Calculated properties

With r2SCAN, we obtain for V₄MnN₅ (R3m) (remark: the magnetic order is undecided) a maximum on-site magnetic moment of 2.66 μB, a saturation magnetisation μ_0M_s of 0.41 T, an absolute DOS spin polarization at EF of 0.0 % and a FM stabilisation energy against the most favourable competing order of 0.1 meV per magnetic atom. Calculations on ordered Na₀.₂₅Li₀.₇₅Cl (Pm3̄m) with PBE yield a total magnetic moment per atom of 0.00 μB per atom.